formula & space group & method & calculated Eg [eV] \\
\hline
SrCu₂Sn₂ & #12 & r2SCAN+SOC & 0.00 \\